First-principles data

2H-WS₂ (monolayer, free-standing), defect: NH_S | r2SCAN+rVV10 | stable charge state at midgap Fermi level 0.00 e
single Pt atom adsorbed on a suspended 2H-MoTe₂ monolayer | rev-vdW-DF2 | stable charge state at midgap Fermi level 0.00 e
titanium ad-atom on a free-standing single sheet of hexagonal BN | HSE06 | stable charge state at midgap Fermi level 0.00 e | highest stable charge state 1 e | minimum stable defect charge q_min 0.00 e
NH3 on S's site in free-standing monolayer 2H-MoS2 | HSE06 | stable charge state at midgap Fermi level 0.00 e | highest stable charge state 1 e | minimum stable defect charge q_min -1 e
single Ni atom adsorbed on a suspended 2H-MoSe₂ monolayer | dielectric-dependent range-separated hybrid r2SCAN | stable charge state at midgap Fermi level 0.00 e | highest stable charge state 1 e | minimum stable defect charge q_min 0.00 e
C_Se in free-standing monolayer 2H-WSe₂ under 2% biaxial tensile strain | rev-vdW-DF2 | stable charge state at midgap Fermi level 0.00 e
an adatom of Hf on free-standing monolayer InSe | rev-vdW-DF2 | stable charge state at midgap Fermi level 0.00 e